Calculated properties

According to r²SCAN with a full core hole, an O atom (of a hydroxyl; neighbours Ga at 1.86 Å (which has 4 O), Zn at 1.97 Å (4 O); H at 0.986 Å; 0.99 Å from the defect) at interstitial H (charge +1; as a hydroxyl; nearest metals Ga at 2.4 Å, Zn at 2.4 Å, Ga at 2.7 Å, Ga at 2.7 Å and Zn at 2.9 Å) in amorphous Ga-Zn oxide (Ga:Zn = 1:1) (1 eV broadening, energy scale calibrated to ZnO's measured peak) (remark: such values missed their lab check; a learned potential made the glass; includes a lasting rearrangement of the glass) has an onset energy of the oxygen K-edge NEXAFS spectrum at the 0.25 Mb level of 533.92 eV, an intensity-weighted mean energy of the O K-edge absorption (528–548 eV) of 539.65 eV and an O K-edge absorption peak energy (single peak) of 537.9 eV. At the r²SCAN on r²SCAN+rVV10 geometries level, a C atom (bonded to 3 H and N; one of 6 alike) of intact adsorbed Al(NMe2)3 on Ru(0001) with 1 ML of H in fcc sites (coverage 0.99 per nm²) (remark: a bond of the surface opens) shows a ground-state partial charge on C from Bader analysis of 0.29 e, a C Bader charge (core-hole state, incl. hole charge) of -0.79 e, an increase in the adsorbate's Bader electron population with the core hole (an overestimate of the charge transfer) of 0.48 and a spread of initial-state C 1s binding-energy shifts over like sites (maximum minus minimum) of 0.51 eV. At the HSE06//r²SCAN+rVV10 level, the reaction 1/2 O2(g) → O(surface) on Ge(100)-(2×1):Cl (one Cl per dimer atom) with 0.8 O per nm² adsorbed (1.28 nm² cell) (remark: r2SCAN+rVV10 missed its lab check on metals; a rebuilt layer, which a real surface needn't reach) shows an average reaction energy from zero to this coverage of -2.33 eV. According to r²SCAN+rVV10, one Kr atom in LaAlO$_3$ in the amorphous state (at one cell's lowest site, centred 2.11 Å from the nearest atom of the undisturbed glass, closest contact Kr to O 2.89 Å) (remark: not checked against measurements; a learned potential made the glass; bonds of the glass change; counted from a lower form of the glass) has a solution energy (relative to the free gas, negative if bound) of 0.85 eV and a zero-point energy correction to the solution energy of 0.02 eV. At the r²SCAN+rVV10 level, the etch reaction CuBr(s) + NH3(g) → CuBr(NH3)(g) of CuBr (bulk) (F-43m) shows an overall ΔE per removed atom of 0.60 eV. According to r²SCAN with semicore states, a Ga atom (bonded to 4 O at 1.83 to 1.86 Å) in amorphous InGaZnO_x (In/Ga/Zn molar ratio 1/4/1) (defect-free, quenched sample 6) (remark: such values missed their lab check; a learned potential made the glass) has a C_Q(⁷¹Ga) of 6.5 MHz. At the collision-limit rate theory on ωB97M-V//ωB97X-D3(BJ) level, the gas-phase formation of ZrH$_2$F$_2$ and AlH$_2$F from ZrHF$_3$ and AlH$_3$ via ligand exchange (remark: not checked against measurements; no saddle was found, and the real rate may be far lower; the pair may be trapped as a complex) shows an upper bound on log10 k$_{HPL}$ at 100 °C (k in cm³/molecule/s) of -14.7, an upper bound on log10 k$_{HPL}$ at 200 °C (k in cm³/molecule/s) of -13.3, an upper bound on log10 k$_{HPL}$ at 300 °C (k in cm³/molecule/s) of -12.5 and an upper bound on log10 k$_{HPL}$ at 400 °C (k in cm³/molecule/s) of -11.9. According to r²SCAN+rVV10, the reaction B(C2H5)3(g) → B(C2H5)2* + C2H5* (dissociative adsorption; B(C2H5)2 goes to the N rest atom and C2H5 to the Al adatom) at an adatom and the nearest rest atom (bare Al and bare N) on AlN (000$\bar{1}$) surface, 2×2, Al adatoms, otherwise adsorbate-free (1.00 nm² cell) has a transition-state interatomic distance of the B–N bond made in the reaction of 1.62 Å, a transition-state interatomic distance of the C–Al bond made in the reaction of 2.22 Å, a R(B-C) in the transition-state geometry, bond broken of 2.03 Å and a lower bound on the TS imaginary frequency of 538 cm^-1. According to DD-r²SCAN, an Al vacancy in zinc-blende AlAs (F$\bar{4}$3m, no. 216) (net spin 3 μB at charge 0 and 2 μB at charge -1) (remark: the spin is unsure) has an acceptor ionization energy (0/-) of 0.84 eV and a (0/-) charge transition level below the CBM of 1.51 eV. According to optB88-vdW//rev-vdW-DF2, the reaction Al(N(CH3)2)2Cl* → Al(N(CH3)2)2* + Cl* on Al-terminated NiAl(100) (remark: the same calculation in rev-vdW-DF2 missed its lab check) has a forward activation barrier from the adsorbed reactant of 0.75 eV and an energy of the activated complex relative to the reactant in the gas phase of -2.93 eV. According to DD-r²SCAN, a vacancy–H defect pair (V$_{\mathrm{Si}}$–H$_{\mathrm{i}}$) in 4H-SiC (on the quasi-cubic site of Si, net spin 1 μB at charge -2 and 0 μB at charge -3) (remark: such values missed their lab check) has a vertical emission energy for radiative electron capture at charge state -2 of 0.28 eV, a Franck-Condon photoionization energy for electron release from charge -3 of 1.10 eV, an E$_{em}$ for hole capture at q = -3 (vertical, if radiative) of 2.40 eV and a vertical optical transition energy for hole ionization at q = -2 of 3.23 eV. According to LAK on r²SCAN geometries, a Ga atom (bonded to 4 O; 2.10 Å from the defect) at an O vacancy (charge +2; the missing O was bonded to 1 In, 2 Ga and 1 Zn; nearest metals Ga at 2.1 Å, Ga at 2.3 Å, In at 2.7 Å, Ga at 3.0 Å and Zn at 3.0 Å) in amorphous InGaZnO_x (In/Ga/Zn molar ratio 2/1/1) (remark: such values missed their lab check; a learned potential made the glass; includes a lasting rearrangement of the glass) has a C_Q(⁷¹Ga) of 16.1 MHz. According to r²SCAN+rVV10 with HSE06 band edges, interstitial Fe in Al4Sb3As (P-43m) (an ordered alloy, with the pure elements as reservoirs) (remark: a lower state may be missing; not checked against measurements) has a defect formation energy with E$_F$ halfway between the VBM and CBM of 1.73 eV and an energetically most favorable charge state, Fermi level halfway between VBM and CBM of 1 e. At the DFT-PBEsol level, the band of the antisymmetric Si-C stretch of CH3 bonded to Si (mixed with the rock of CH3 bonded to Si; 2 modes per cell) at the reacting site after the step SiMe3(NMe2) → SiMe3* + NMe2* on bare ($\bar{1}$11) surface of monoclinic HfO$_2$ (1.3 nm² cell) (remark: not checked against measurements; the product may have lower forms; rough, from few k-points) shows an IR intensity per cell summed over both in-plane directions of 5.0 km/mol. According to HSE06 on r²SCAN+rVV10 geometries, vacancy-compensated Gd-doped Pca2₁ Hf$_{0.5}$Zr$_{0.5}$O$_2$, Gd on 12.5% of cation sites and vacancies on 3.12% of O sites ((111) film at 0% biaxial strain, one quasi-random Hf14Zr14Gd4O62 cell, lowest unconstrained path found for polarization reversal in 32 formula units) (remark: 4f levels left out) has a calculated band gap E$_g$ (at the transition state) of 4.87 eV. According to DFT-r2SCAN, Ga migration by the vacancy mechanism in AuAl2 (Fm-3m) (on Al's site, paired with a vacancy of Al) has a Bader charge on Ga at the saddle point of 0.48 e, a Ga magnetic moment at the saddle point of 0 μB, a saddle-point relaxation volume of 1.5 Å^3, a minimum Ga-Au distance at the transition state of 2.60 Å and a minimum Ga-Al distance at the transition state of 2.98 Å.